Compound, Symmetry, Case, Method, Remark, Result
BaCaTe2, R3m, -, PET-MAD-S 1.6 (machine-learned potential), -, formation energy -2.0 eV/atom
Cd2Mg2S3Se, "Pmm2, orthorhombic", -, WC, doubtful, hole effective mass (harmonic mean over directions) 0.452 m_0
FeCoNi4, Pmm2, -, DFT (r2SCAN), -, electronic density of states near the Fermi level (within about 0.4 eV) 0.818 states/eV per atom; electron spin polarization in an energy window around EF -65.61 %; maximum local spin moment 3.021 μ_B
Cu2Al, Fm-3m, on the lattice of Au2Al, DFT (r2SCAN), -, average nearest-neighbor distance 2.616 Å; mean Cu-site bond distance (CN = 4) 2.616 Å